Calculated properties

We ran DFT-r2SCAN on half-Heusler MgCuBi and found that its ħΩ_p is 3.3 eV, its root mean square electron velocity on the Fermi surface is 0.77 ×10⁶ m/s, its logarithmic average phonon frequency ω_log is 11 meV, its λ-weighted rms phonon frequency √⟨ω²⟩ is 14 meV, its EPC constant λ × second moment of the phonon energy ⟨ω²⟩ is 34 meV² and its median phonon energy weighted by α²F(ω)/ω is 10 meV. We ran DFT-r2SCAN on B2 NiIn and found that its ħΩ_p is 7.0 eV, its root mean square electron velocity on the Fermi surface is 0.81 ×10⁶ m/s, its logarithmic average phonon frequency ω_log is 11 meV, its λ-weighted rms phonon frequency √⟨ω²⟩ is 13 meV, its EPC constant λ × second moment of the phonon energy ⟨ω²⟩ is 61 meV² and its median phonon energy weighted by α²F(ω)/ω is 10 meV. When NiAs-type RhTe is calculated with PBEsol with spin–orbit coupling, the ω_p (E ∥ a) is 5.3 eV and the c-axis plasma frequency is 6.0 eV. We ran DFT-r2SCAN on SrMg12 [I4/mmm, no. 139] and found that its ω_p (E ∥ a) is 4.0 eV and its c-axis plasma frequency is 5.2 eV. We ran DFT-r2SCAN on Cu2Sb [P4/nmm, no. 129] and found that its ħΩ_p is 6.5 eV, its root mean square electron velocity on the Fermi surface is 0.99 ×10⁶ m/s, its logarithmic average phonon frequency ω_log is 11 meV, its λ-weighted rms phonon frequency √⟨ω²⟩ is 14 meV, its EPC constant λ × second moment of the phonon energy ⟨ω²⟩ is 58 meV² and its median phonon energy weighted by α²F(ω)/ω is 12 meV. When LaZr2Pd9 [P4/mmm, no. 123] is calculated with DFT-r2SCAN, the ħΩ_p is 3.3 eV, the root mean square electron velocity on the Fermi surface is 0.78 ×10⁶ m/s, the logarithmic average phonon frequency ω_log is 15 meV, the λ-weighted rms phonon frequency √⟨ω²⟩ is 17 meV, the EPC constant λ × second moment of the phonon energy ⟨ω²⟩ is 18 meV² and the median phonon energy weighted by α²F(ω)/ω is 16 meV. We ran DFT-r2SCAN on Hf4AlSnC2 [P-6m2] and found that its ω_p (E ∥ a) is 4.7 eV and its c-axis plasma frequency is 3.2 eV. When Sc3Ni6Al2 [Im-3m, no. 229] is calculated with DFT-r2SCAN, the ħΩ_p is 2.3 eV, the root mean square electron velocity on the Fermi surface is 0.23 ×10⁶ m/s, the sum of the spin-up and spin-down DOS at the Fermi energy is 0.53 per eV per atom, the dimensionless electron–phonon coupling (EPC) strength λ is 0.23, the transport e-ph coupling strength (λ_tr) is 0.23 and the phonon energy ħω where cumulative λ_tr(ω) reaches λ_tr/2 is 22 meV. We ran DFT-r2SCAN on TmAu3Al7 [R-3c, no. 167] and found that its ħΩ_p is 3.6 eV, its root mean square electron velocity on the Fermi surface is 0.69 ×10⁶ m/s, its logarithmic average phonon frequency ω_log is 18 meV, its λ-weighted rms phonon frequency √⟨ω²⟩ is 26 meV, its EPC constant λ × second moment of the phonon energy ⟨ω²⟩ is 140 meV² and its median phonon energy weighted by α²F(ω)/ω is 19 meV. When YCu4Al8 [I4/mmm, no. 139] is calculated with DFT-r2SCAN, the ħΩ_p is 4.5 eV, the root mean square electron velocity on the Fermi surface is 0.69 ×10⁶ m/s, the sum of the spin-up and spin-down DOS at the Fermi energy is 0.25 per eV per atom, the dimensionless electron–phonon coupling (EPC) strength λ is 0.25, the transport e-ph coupling strength (λ_tr) is 0.25 and the phonon energy ħω where cumulative λ_tr(ω) reaches λ_tr/2 is 22 meV. We ran DFT-PBEsol on Pd5Al [Pnma, no. 62] and found that its ω_p (E ∥ a) is 4.2 eV, its ω_p (E ∥ b) is 4.6 eV and its c-axis plasma frequency is 4.6 eV. When δ-Ni2Si is calculated with DFT-r2SCAN, the ħΩ_p is 4.4 eV, the root mean square electron velocity on the Fermi surface is 0.39 ×10⁶ m/s, the logarithmic average phonon frequency ω_log is 18 meV, the λ-weighted rms phonon frequency √⟨ω²⟩ is 24 meV, the EPC constant λ × second moment of the phonon energy ⟨ω²⟩ is 180 meV² and the median phonon energy weighted by α²F(ω)/ω is 19 meV. Experimentally, it has a plasma energy of 2.4 eV (optical). When CaRhIn [Pnma] is calculated with DFT-r2SCAN, the ω_p (E ∥ a) is 4.0 eV, the ω_p (E ∥ b) is 4.8 eV and the c-axis plasma frequency is 4.2 eV. When Mg3RhAu2In3 [P-62m] is calculated with DFT-r2SCAN, the ω_p (E ∥ a) is 5.5 eV and the c-axis plasma frequency is 4.2 eV. When Hf6CoBi2 [P-62m, no. 189] is calculated with PBEsol with spin–orbit coupling, the ħΩ_p is 3.2 eV, the root mean square electron velocity on the Fermi surface is 0.37 ×10⁶ m/s, the sum of the spin-up and spin-down DOS at the Fermi energy is 0.59 per eV per atom, the dimensionless electron–phonon coupling (EPC) strength λ is 0.46, the transport e-ph coupling strength (λ_tr) is 0.59 and the phonon energy ħω where cumulative λ_tr(ω) reaches λ_tr/2 is 8.5 meV. We ran DFT-r2SCAN on TbIr3B2 [P6/mmm, no. 191] and found that its ω_p (E ∥ a) is 3.4 eV and its c-axis plasma frequency is 5.9 eV. We ran DFT-r2SCAN on Ba2ZnGa4Al3 [P-4m2, no. 115] and found that its ω_p (E ∥ a) is 4.3 eV and its c-axis plasma frequency is 2.9 eV. We ran DFT-r2SCAN on SrPdCuGe2 [I-4m2, no. 119] and found that its ħΩ_p is 5.5 eV, its root mean square electron velocity on the Fermi surface is 0.68 ×10⁶ m/s, its logarithmic average phonon frequency ω_log is 10 meV, its λ-weighted rms phonon frequency √⟨ω²⟩ is 14 meV, its EPC constant λ × second moment of the phonon energy ⟨ω²⟩ is 120 meV² and its median phonon energy weighted by α²F(ω)/ω is 8.9 meV. When LaIrAs [I41md, no. 109] is calculated with PBEsol with spin–orbit coupling, the ω_p (E ∥ a) is 3.0 eV and the c-axis plasma frequency is 2.7 eV. We ran DFT-r2SCAN on Sr2Cu3AlGe4 [P-4m2, no. 115] and found that its ħΩ_p is 4.5 eV, its root mean square electron velocity on the Fermi surface is 0.72 ×10⁶ m/s, its sum of the spin-up and spin-down DOS at the Fermi energy is 0.29 per eV per atom, its dimensionless electron–phonon coupling (EPC) strength λ is 0.35, its transport e-ph coupling strength (λ_tr) is 0.35 and its phonon energy ħω where cumulative λ_tr(ω) reaches λ_tr/2 is 14 meV. We ran DFT-r2SCAN on shandite Ni3Sn2S2 and found that its ω_p (E ∥ a) is 3.7 eV and its c-axis plasma frequency is 2.4 eV. When D022 HfAl3 [I4/mmm, no. 139] is calculated with PBEsol with spin–orbit coupling, the ω_p (E ∥ a) is 4.9 eV and the c-axis plasma frequency is 4.5 eV. When YCu2Si2 [I4/mmm, no. 139] is calculated with DFT-r2SCAN, the ω_p (E ∥ a) is 5.1 eV and the c-axis plasma frequency is 5.1 eV. When HfNiAu [I4mm] is calculated with DFT-r2SCAN, the ħΩ_p is 4.4 eV, the root mean square electron velocity on the Fermi surface is 0.59 ×10⁶ m/s, the sum of the spin-up and spin-down DOS at the Fermi energy is 0.34 per eV per atom, the dimensionless electron–phonon coupling (EPC) strength λ is 0.22, the transport e-ph coupling strength (λ_tr) is 0.23 and the phonon energy ħω where cumulative λ_tr(ω) reaches λ_tr/2 is 15 meV. We ran PBEsol with spin–orbit coupling on TiGeSb [P4/nmm, no. 129] and found that its ω_p (E ∥ a) is 4.5 eV and its c-axis plasma frequency is 2.3 eV. We ran PBEsol with spin–orbit coupling on BaPtAs2 [Cmcm, no. 63] and found that its ħΩ_p is 3.7 eV, its root mean square electron velocity on the Fermi surface is 0.59 ×10⁶ m/s, its logarithmic average phonon frequency ω_log is 12 meV, its λ-weighted rms phonon frequency √⟨ω²⟩ is 14 meV, its EPC constant λ × second moment of the phonon energy ⟨ω²⟩ is 98 meV² and its median phonon energy weighted by α²F(ω)/ω is 11 meV. We ran DFT-r2SCAN on HoRhIn5 [P4/mmm] and found that its ħΩ_p is 5.0 eV, its root mean square electron velocity on the Fermi surface is 0.83 ×10⁶ m/s, its sum of the spin-up and spin-down DOS at the Fermi energy is 0.31 per eV per atom, its dimensionless electron–phonon coupling (EPC) strength λ is 0.30, its transport e-ph coupling strength (λ_tr) is 0.30 and its phonon energy ħω where cumulative λ_tr(ω) reaches λ_tr/2 is 11 meV. We ran DFT-r2SCAN on Ir2NbAl [P4/mmm, no. 123] and found that its ħΩ_p is 6.8 eV, its root mean square electron velocity on the Fermi surface is 0.79 ×10⁶ m/s, its logarithmic average phonon frequency ω_log is 14 meV, its λ-weighted rms phonon frequency √⟨ω²⟩ is 17 meV, its EPC constant λ × second moment of the phonon energy ⟨ω²⟩ is 160 meV² and its median phonon energy weighted by α²F(ω)/ω is 14 meV. We ran PBEsol with spin–orbit coupling on Pt5InSi [P4/mmm, no. 123] and found that its ω_p (E ∥ a) is 4.1 eV and its c-axis plasma frequency is 3.2 eV. We ran DFT-r2SCAN on Mg2AgAu4Zn [P4/mmm, no. 123] and found that its ħΩ_p is 8.1 eV, its root mean square electron velocity on the Fermi surface is 1.30 ×10⁶ m/s, its logarithmic average phonon frequency ω_log is 7.8 meV, its λ-weighted rms phonon frequency √⟨ω²⟩ is 12 meV, its EPC constant λ × second moment of the phonon energy ⟨ω²⟩ is 54 meV² and its median phonon energy weighted by α²F(ω)/ω is 7.0 meV. When Mg3PdAg2 [P4/mmm, no. 123] is calculated with DFT-r2SCAN, the ħΩ_p is 7.9 eV, the root mean square electron velocity on the Fermi surface is 1.17 ×10⁶ m/s, the logarithmic average phonon frequency ω_log is 13 meV, the λ-weighted rms phonon frequency √⟨ω²⟩ is 18 meV, the EPC constant λ × second moment of the phonon energy ⟨ω²⟩ is 76 meV² and the median phonon energy weighted by α²F(ω)/ω is 11 meV. We ran DFT-r2SCAN on anti-CdI2-type Ag2F and found that its ħΩ_p is 4.8 eV, its root mean square electron velocity on the Fermi surface is 1.08 ×10⁶ m/s, its sum of the spin-up and spin-down DOS at the Fermi energy is 0.11 per eV per atom, its dimensionless electron–phonon coupling (EPC) strength λ is 0.30, its transport e-ph coupling strength (λ_tr) is 0.30 and its phonon energy ħω where cumulative λ_tr(ω) reaches λ_tr/2 is 11 meV.